Calculated properties

diamond-cubic Ge [Fd-3m], Ga on Ge's site next to interstitial H, at the measured lattice, charge 0, atom: Ge with 1 H at 1.58 Å and 3 Ge at 2.43 Å, 1.6 Å from the defect by r²SCAN -> Bader charge of Ge (ground state) 0.23 e, change in the Bader charge of Ge (from the perfect crystal) 0.23 e